First-principles data

Compound & Symmetry & Case & Functional & Remark & Result \\
\hline
MoMn$_2$Al & - & (110) slab, thickness ≈ 8 Å, Ga substituted for the outermost Al & LDA & - & E$_{vac}$ − E$_F$ 4.7 eV \\
tetragonal Hf$_5$Bi$_4$ & I4/m, tetragonal & - & PET-OMat-S (machine-learned potential) & - & single-crystal elastic constant C44 35.08 GPa; VRH Poisson's ratio 0.324 \\
HfSeTe & Pm & P substituting for Se (site 2 of 4), 1 in 8 & r²SCAN & - & DOS near E$_F$ (about ±0.4 eV) 0.193 states/eV per atom \\
cubic MgNiH$_3$ & Pm-3m, cubic & - & PBEsol+DMFT & - & largest local d moment surviving at long times in the paramagnet 0.033 Bohr magnetons; max. instantaneous d moment 0.891 Bohr magnetons; effective mass enhancement 1.103 \\
tetragonal Pb$_2$SSe & I4$_1$/amd, tetragonal & (001)-oriented surface, film thickness 9.0 Å & LDA & - & electron affinity (EA) 4.1 eV \\
orthorhombic ScAgSe$_2$ & P2$_1$2$_1$2$_1$, orthorhombic & (100)-oriented surface, film thickness 4.0 Å & PBEsol & - & calculated minimum vertical band gap 1.923 eV \\
cubic BeSeO & P2$_1$3, cubic & - & PBEsol & - & volume per atom 11 Å^3/atom \\
rhombohedral NaRuBi$_2$O$_6$ & R3, rhombohedral & Se-on-O substitution (3-fold site), substituted fraction x = 1/18 & BLYP & doubtful: it includes the strain energy of another functional's geometry & substitution energy E$_{sub}$ 2.8 eV \\